Computed values

* amorphous In-Ga mixed oxide with a molar In-to-Ga ratio of 1:2, O atom (bonded to 1 In and 2 Ga at 1.84 to 2.14 Å), defect-free, quenched sample 4: HSE06 on r²SCAN geometries (remark: such values missed their lab check; a learned potential made the glass) C_Q(¹⁷O) 5.43 MHz
* amorphous In-Ga-Zn oxide (In:Ga:Zn = 1:3:6), O atom (bonded to 1 Ga and 3 Zn; 3.44 Å from the defect) at an O vacancy (charge +2; the missing O was bonded to 2 Ga and 1 Zn; nearest metals Ga at 1.8 Å, Zn at 1.9 Å, Ga at 2.7 Å, In at 3.1 Å and Zn at 3.1 Å): r2SCAN (remark: such values missed their lab check; a learned potential made the glass) C_Q(¹⁷O) -2.53 MHz, EFG asymmetry parameter η 0.70
* amorphous In-Zn mixed oxide with a molar In-to-Zn ratio of 5:1, O atom (bonded to 2 In and 2 Zn; 3.09 Å from the defect) at an O vacancy holding two H (charge +2; as one H on metal and a hydroxyl; the missing O was bonded to 2 In and 1 Zn; nearest metals Zn at 1.8 Å, In at 2.2 Å, In at 2.5 Å, In at 3.4 Å and In at 3.4 Å): LAK on r²SCAN geometries (remark: such values missed their lab check; a learned potential made the glass; the sign means little, as η is near 1) C_Q(¹⁷O) -1.19 MHz
* amorphous In-Ga-Zn-O (In:Ga:Zn = 1:4:1), O atom (bonded to 1 In and 3 Ga; 2.83 Å from the defect) at interstitial H (charge -1; as H on metal; nearest metals Ga at 1.7 Å, Zn at 1.8 Å, Ga at 2.8 Å, Ga at 3.0 Å and Ga at 3.1 Å): HSE06 on r²SCAN geometries (remark: such values missed their lab check; a learned potential made the glass; usually not the lowest form at this charge) C_Q(¹⁷O) 2.55 MHz
* amorphous In-Ga-Zn-O (In:Ga:Zn = 3:2:1), O atom (bonded to 2 In and 1 Ga at 1.87 to 2.20 Å), defect-free, quenched sample 7: HSE06 on r²SCAN geometries (remark: such values missed their lab check; a learned potential made the glass) C_Q(¹⁷O) 5.00 MHz
* amorphous Ga-Zn mixed oxide with a molar Ga-to-Zn ratio of 1:2, O atom (neighbours Ga at 1.84 Å (which has 4 O), Zn at 1.96 Å (4 O), Zn at 2.02 Å (4 O), Ga at 2.12 Å (4 O); 2.95 Å from the defect) at an O vacancy holding one H (charge +1; as H on metal; the missing O was bonded to 2 Ga and 1 Zn; nearest metals Zn at 1.9 Å, Ga at 2.0 Å, Ga at 2.4 Å, Zn at 3.2 Å and Ga at 3.3 Å): HSE06 on r²SCAN geometries (remark: such values missed their lab check; a learned potential made the glass) C_Q(¹⁷O) -1.86 MHz, EFG asymmetry parameter η 0.68
* amorphous Ga-Zn mixed oxide with a molar Ga-to-Zn ratio of 5:1, O atom (bonded to 3 Ga at 1.85 to 1.89 Å) (the 3rd highest in coupling of 4 such), defect-free, quenched sample 8: HSE06 on r²SCAN geometries (remark: such values missed their lab check; a learned potential made the glass) C_Q(¹⁷O) 5.87 MHz
* amorphous In-Ga-Zn oxide (In:Ga:Zn = 2:1:2), O atom (bonded to 2 In and 2 Zn; to 2 In and 1 Zn without the defect; 3.86 Å from the defect) at interstitial H (charge +1; as a hydroxyl; nearest metals In at 2.6 Å, In at 2.7 Å, Ga at 2.7 Å, In at 2.8 Å and In at 3.0 Å): LAK on r²SCAN geometries (remark: such values missed their lab check; a learned potential made the glass) C_Q(¹⁷O) 3.45 MHz
* amorphous In-Zn mixed oxide with a molar In-to-Zn ratio of 1:2, O atom (bonded to 2 In and 1 Zn; 2.74 Å from the defect) at interstitial H (charge +1; as a hydroxyl; nearest metals In at 2.5 Å, In at 2.5 Å, In at 2.6 Å, In at 2.7 Å and In at 3.5 Å): LAK on r²SCAN geometries (remark: such values missed their lab check; a learned potential made the glass; includes a lasting rearrangement of the glass; the sign means little, as η is near 1) C_Q(¹⁷O) -3.46 MHz
* amorphous In-Ga-Zn oxide (In:Ga:Zn = 1:2:1), O atom (bonded to 4 In; 2.79 Å from the defect) at an O vacancy holding one H (charge +1; as H on metal; the missing O was bonded to 2 In, 1 Ga and 1 Zn; nearest metals Zn at 2.0 Å, In at 2.2 Å, In at 2.3 Å, Ga at 2.5 Å and In at 3.3 Å): r2SCAN (remark: such values missed their lab check; a learned potential made the glass) C_Q(¹⁷O) -1.68 MHz, EFG asymmetry parameter η 0.03
* amorphous Ga-Zn mixed oxide with a molar Ga-to-Zn ratio of 1:1, O atom (bonded to 2 Ga and 2 Zn; 3.15 Å from the defect) at interstitial H (charge -1; as H on metal; nearest metals Ga at 1.6 Å, Ga at 2.5 Å, Zn at 2.7 Å, Ga at 2.8 Å and Zn at 3.0 Å): LAK on r²SCAN geometries (remark: such values missed their lab check; a learned potential made the glass; usually not the lowest form at this charge; includes a lasting rearrangement of the glass) C_Q(¹⁷O) -2.63 MHz
* amorphous Ga-Zn mixed oxide with a molar Ga-to-Zn ratio of 2:1, O atom (bonded to 1 Ga and 3 Zn; 3.69 Å from the defect) at an O vacancy holding one H (charge +1; as H on metal; the missing O was bonded to 2 Ga and 1 Zn; nearest metals Ga at 2.1 Å, Zn at 2.4 Å, Ga at 2.5 Å, Ga at 2.6 Å and Zn at 3.2 Å): HSE06 on r²SCAN geometries (remark: such values missed their lab check; a learned potential made the glass) C_Q(¹⁷O) -1.42 MHz
* amorphous In-Ga-Zn oxide (In:Ga:Zn = 3:1:1), O atom (bonded to 3 In and 1 Zn; 3.11 Å from the defect) at an O vacancy (charge +2; the missing O was bonded to 2 In and 1 Ga; nearest metals Ga at 1.8 Å, In at 2.0 Å, In at 2.5 Å, In at 3.4 Å and Zn at 3.5 Å): LAK on r²SCAN geometries (remark: such values missed their lab check; a learned potential made the glass; includes a lasting rearrangement of the glass) C_Q(¹⁷O) 1.80 MHz
* amorphous In-Ga-Zn oxide (In:Ga:Zn = 5:1:3), O atom (bonded to 2 In and 1 Ga; 2.79 Å from the defect) at interstitial H (charge +1; as a hydroxyl; nearest metals Zn at 2.4 Å, Ga at 2.4 Å, In at 2.4 Å, In at 2.5 Å and Zn at 2.6 Å): r2SCAN (remark: such values missed their lab check; a learned potential made the glass) C_Q(¹⁷O) 5.36 MHz, EFG asymmetry parameter η 0.13
* amorphous In-Zn mixed oxide with a molar In-to-Zn ratio of 1:3, O atom (bonded to 2 In and 1 Zn; 2.70 Å from the defect) at an O vacancy holding one H (charge -1; as H on metal; the missing O was bonded to 3 In and 1 Zn; nearest metals In at 1.6 Å, In at 2.0 Å, Zn at 2.3 Å, In at 2.7 Å and In at 3.6 Å): HSE06 on r²SCAN geometries (remark: such values missed their lab check; a learned potential made the glass; it may ionize in a larger cell; metals trap two of the electrons, and in HSE06 such forms are almost never as stable as charge +1; the sign means little, as η is near 1) C_Q(¹⁷O) 3.14 MHz
* amorphous In-Ga mixed oxide with a molar In-to-Ga ratio of 2:1, O atom (bonded to 3 In and 1 Ga; 3.72 Å from the defect) at interstitial H (charge +1; as a hydroxyl; nearest metals In at 2.5 Å, In at 2.5 Å, In at 2.8 Å, In at 3.0 Å and In at 3.1 Å): HSE06 on r²SCAN geometries (remark: such values missed their lab check; a learned potential made the glass) C_Q(¹⁷O) -2.28 MHz
* amorphous InGaZnO4 with a low mass density of 5.24 g cm⁻³, O atom (bonded to 1 In, 1 Ga and 1 Zn; 2.90 Å from the defect) at an O vacancy with one H 2.8 Å away (charge -1; as H on metal; the missing O was bonded to 2 Ga and 2 Zn; the metals nearest to the vacant site are Ga at 1.5 Å, Ga at 1.6 Å, Zn at 2.5 Å, Zn at 2.8 Å and Ga at 3.6 Å): LAK on r²SCAN geometries (remark: such values missed their lab check; a learned potential made the glass; metals trap two of the electrons, and in HSE06 such forms are almost never as stable as charge +1) C_Q(¹⁷O) 3.69 MHz
* amorphous In-Zn oxide (In:Zn = 1:5), O atom (bonded to 4 Zn; 3.15 Å from the defect) at an O vacancy holding two H (charge +2; as one H on metal and a hydroxyl; the missing O was bonded to 2 In and 2 Zn; nearest metals Zn at 1.9 Å, Zn at 1.9 Å, In at 2.6 Å, In at 2.9 Å and Zn at 3.3 Å): r2SCAN (remark: such values missed their lab check; a learned potential made the glass; the sign means little, as η is near 1) C_Q(¹⁷O) 2.25 MHz, EFG asymmetry parameter η 0.92
* amorphous In-Ga-Zn-O (In:Ga:Zn = 2:1:1), O atom (bonded to 3 In and 1 Ga; 2.96 Å from the defect) at an O vacancy (charge 0; the missing O was bonded to 1 In, 2 Ga and 1 Zn; nearest metals Ga at 1.6 Å, Ga at 1.6 Å, In at 2.2 Å, Zn at 2.4 Å and In at 3.7 Å): r2SCAN (remark: such values missed their lab check; a learned potential made the glass) C_Q(¹⁷O) -1.42 MHz, EFG asymmetry parameter η 0.62
* amorphous In-Zn mixed oxide with a molar In-to-Zn ratio of 2:1, O atom (bonded to 3 In and 1 Zn at 1.90 to 2.40 Å), defect-free, quenched sample 7: r2SCAN (remark: such values missed their lab check; a learned potential made the glass) C_Q(¹⁷O) 0.81 MHz, EFG asymmetry parameter η 0.54
* amorphous In-Ga mixed oxide with a molar In-to-Ga ratio of 3:1, O atom (bonded to 2 In and 1 Ga; to 3 In and 1 Ga without the defect; 2.62 Å from the defect) at an O vacancy (charge 0; the missing O was bonded to 3 In and 1 Ga; nearest metals In at 1.5 Å, In at 2.4 Å, Ga at 2.5 Å, In at 2.6 Å and In at 2.8 Å): HSE06 on r²SCAN geometries (remark: such values missed their lab check; a learned potential made the glass; it may ionize in a larger cell; includes a lasting rearrangement of the glass; the sign means little, as η is near 1) C_Q(¹⁷O) -3.31 MHz
* amorphous In-Ga mixed oxide with a molar In-to-Ga ratio of 1:5, O atom (bonded to 1 In and 2 Ga; 1.62 Å from the defect) at interstitial H (charge -1; as a hydroxyl; nearest metals Ga at 2.2 Å, Ga at 2.4 Å, In at 2.7 Å, In at 3.0 Å and Ga at 3.2 Å): r2SCAN (remark: such values missed their lab check; a learned potential made the glass; metals trap two of the electrons, and in HSE06 such forms are almost never as stable as charge +1; includes a lasting rearrangement of the glass) C_Q(¹⁷O) 3.57 MHz, EFG asymmetry parameter η 0.58
* amorphous In-Ga oxide (In:Ga = 1:1), O atom (bonded to 1 In and 2 Ga; 2.53 Å from the defect) at an O vacancy holding one H (charge +1; as H on metal; the missing O was bonded to 1 In and 2 Ga; nearest metals Ga at 1.9 Å, In at 2.2 Å, Ga at 2.4 Å, Ga at 2.9 Å and Ga at 3.5 Å): LAK on r²SCAN geometries (remark: such values missed their lab check; a learned potential made the glass) C_Q(¹⁷O) 5.95 MHz
* amorphous In-Ga-Zn-O (In:Ga:Zn = 5:1:6), O atom (bonded to 1 In and 3 Zn; 2.94 Å from the defect) at an O vacancy holding one H (charge +1; as H on metal; the missing O was bonded to 2 In and 2 Zn; nearest metals In at 1.8 Å, In at 2.1 Å, Zn at 2.4 Å, Zn at 2.7 Å and Zn at 2.9 Å): r2SCAN (remark: such values missed their lab check; a learned potential made the glass; includes a lasting rearrangement of the glass) C_Q(¹⁷O) -1.84 MHz, EFG asymmetry parameter η 0.42